Cu2HgI4 [P-42m], neutral H interstitial, 28-atom cell, from the pure elements; r2SCAN meta-GGA; defect formation energy 1.06 eV
La3NbO7 [C2221, orthorhombic], W_{Nb} center, 1/4 substitution; r2SCAN meta-GGA; unit-cell parameter a 7.742 Å; unit-cell edge length b 11.04 Å; unit-cell parameter c 7.827 Å; ⟨d_NN⟩ (dopant site, 6-fold coordination) 1.986 Å; change in average atomic volume -0.474 %
Nb3W5 [Im-3m, cubic], neutral V_{W} center (next to 8 W), supercell of 32 atoms, under niobium-rich conditions; r2SCAN meta-GGA; defect formation energy 5.30 eV
Ge2Sb4STe7 [Cm, monoclinic]; rVV10; theoretical occupied-unoccupied gap 0.059 eV
Nb2GaC [R-3m], Cd substituting for Ga, 1 in 7; HSE06 hybrid DFT; substitutional energy 0.62 eV
CoNiCu [P4mm], neutral Co vacancy (next to 4 Co and 8 Cu), 54-atom cell, from the pure elements; r2SCAN meta-GGA; defect formation energy 1.45 eV
Zr3WN6 [Cmc21, orthorhombic], vanadium at the W position, 1/4 substitution; DFT-LDA (remark: doubtful: it includes the strain energy of another functional's geometry); substitutional energy 0.07 eV
Mg3S2Se [Immm], (100) surface, 3.7 Å film; GW (G0W0@PBEsol); theoretical minimum direct energy gap 4.058 eV